Computed values

Within r²SCAN, a Ga atom (bonded to 4 O; 3.67 Å from the defect) at interstitial H (charge +1; as a hydroxyl; nearest metals Zn at 2.4 Å, In at 2.6 Å, In at 2.7 Å, Ga at 2.9 Å and In at 3.4 Å) in a-InGaZnO4 at a low density of 5.53 g/cm³ (remark: not checked against measurements; a learned potential made the glass; includes a lasting rearrangement of the glass; without the cell's charged background, about 0.2 eV higher per unit of positive charge; with the core hole its sign may differ) is found to have an initial-state Ga 1s binding energy relative to the average for gallium in the defect-free film of 0.22 eV and an initial-state ΔBE(Ga 1s) vs. the same atom without the defect of 0.01 eV.